First-principles data

According to LAK on r²SCAN geometries, an O atom (bonded to 1 In, 1 Ga and 1 Zn; 3.08 Å from the defect) at an O vacancy holding one H (charge +1; as H on metal; the missing O was bonded to 2 Ga and 1 Zn; nearest metals Ga at 1.8 Å, Ga at 1.9 Å, Zn at 2.6 Å, Zn at 3.0 Å and Zn at 3.2 Å) in InGaZnO4 (amorphous, low density, 5.24 g/cm³) (remark: such values missed their lab check; a learned potential made the glass) has a quadrupole coupling C_Q of ¹⁷O of 4.84 MHz.